Calculated properties

Formula	Symmetry	Functional	Remark	Result
CsRb₂Al₃F₁₂	R3̄m	r²SCAN	-	mean Bader basin volume (Cs) 29.9 Å³; mean Bader basin volume (Rb) 29.0 Å³; mean Bader basin volume (Al) 3.1 Å³; mean Bader basin volume (F) 14.6 Å³
NiPt₂Zn	Pmmm	r²SCAN	-	volume 13.7 Å³/atom
Rb₂SrMgH₆	Fm3̄m	r²SCAN	-	energy above hull 42 meV/atom; cohesive energy 2.29 eV/atom; density 2.79 g/cm³
LaCu₂GaAl	I4̄m2	r²SCAN	-	interband ε2 (0.5 eV) 46; interband ε2 (0.75 eV) 38; interband ε2 (1 eV) 37; interband ε2 (1.25 eV) 23; interband ε2 (1.5 eV) 15; interband ε2 (2 eV) 16
V₆RhPt	Pm3̄	r²SCAN	-	shear modulus 111 GPa; Young's modulus 288 GPa; Poisson ratio 0.30; density 9.26 g/cm³; hydrostatic bulk modulus 235 GPa; universal anisotropy index 0.27
CsYMgI₆	P312	r²SCAN	-	r2SCAN gap without the coupling 3.65 eV
Na₂LiGdBr₆	R3	HSE	-	calculated band gap 5.30 eV
SrSmInBr6	P-31c	HSE	4f levels left out	calculated least direct gap 3.90 eV
La₄AuSeS₂	P2/m	r2SCAN+rVV10	-	wavelength (dip in reflectance) 460 nm; reflectance (dip in reflectance) 16 %
RbC4N5	P21/c	r²SCAN	-	mean electron mass 8.40 m_e
Pb₂CuCl₆	P2₁/c	r2SCAN+rVV10	-	nearest neighbours (Cu–Cl) 2.28 Å; nearest neighbours (Pb–Cl) 2.85 Å
CsZnPuCl₆	P312	r2SCAN+rVV10	-	energy above hull 86 meV/atom; cohesive energy 3.63 eV/atom; density 3.61 g/cm³; formation energy with spin-orbit coupling -2.058 eV/atom
Li₂CaGdF₈	I4̄	r²SCAN	-	nearest neighbours (Li–F) 1.87 Å; nearest neighbours (Gd–F) 2.27 Å; nearest neighbours (Ca–F) 2.33 Å
MgAu2Zn	P63/mmc	r²SCAN	-	unscreened plasma energy of free electrons 7.12 eV; least unscreened plasma energy over polarisations 6.07 eV; plasmonic quality −ε1/ε2 at 633 nm 1.9; sunlight absorbed by an opaque piece 24 %; daylight through a 10 nm film 38 %; width of hyperbolic range 0.00 eV
Pd2Pt9In	P4/mmm	r²SCAN	-	electrons per atom (filled shells, Pd 4d) 9.3; band centre from the Fermi level (filled shells, Pd 4d) -2.75 eV; electrons per atom (filled shells, Pt 5d) 8.9; band centre from the Fermi level (filled shells, Pt 5d) -3.25 eV; electrons per atom (filled shells, In 5s) 1.1; band centre from the Fermi level (filled shells, In 5s) -7.10 eV
Cs₃Pb₂US₆	C2/m	r2SCAN+rVV10 shifted to the HSE06 gap	-	refractive index at long wavelengths 2.39; electronic permittivity 5.73; refractive index at 589 nm 2.57; birefringence at long wavelengths 0.189; birefringence at 589 nm 0.269; onset of direct absorption at 1 per μm 2.75 eV